Hf2Zr3TiN6 (P-62m)
functional: HSE
average volume per atom: 11.4 A^3/atom

Ag2HgSiS2Se2 (Fmm2)
functional: HSE
E_f: -0.39 eV atom⁻¹

In3Ga2AsSb4 (No. 160)
functional: PBEsol+D3(BJ)
E_f: -0.03 eV atom⁻¹

In2Al5P7 (No. 119)
functional: r²SCAN
lowest zone-centre optic mode frequency (negative when imaginary): 56.35 1/cm
lattice thermal conductivity at room temperature, averaged over x, y and z: 30.90 W/(m·K)
in-plane (⊥ c) lattice thermal conductivity at room temperature: 39.98 W/(m·K)
average κ_L at room temperature (isotopically pure): 30.95 W/(m·K)